Computed values

Q: What does r2SCAN+rVV10 give for GaN(10-10) with F singly capping each top Ga and H singly capping each top N, after replacing 2.0 N per nm² with 3 F each (0.99 nm² cell) (remark: a rebuilt layer, which a real surface needn't reach; from a provisional projection)?
A: The bond-averaged F-Ga ICOHP for added F atoms with Ga coordination number 2 is -4.28 eV and the ICOBI-derived mean bond order of F–Ga bonds formed by added F having 2 Ga in the first coordination shell is 0.37.